| formula | space group | theory | result |
|---|---|---|---|
| In5NbZr6 | No. 65 | DFT-r2SCAN | mean atomic volume 22 A^3/atom |
| P2Se6Sr2 | No. 148 | r2SCAN+rVV10 shifted to the HSE06 gap | refractive index in the long-wavelength limit 2.44; electronic dielectric constant 5.93; RI at 589 nm 2.60; zero-frequency electronic birefringence Δn(0) 0.317; optical birefringence at 589 nm 0.381; constringence 11 |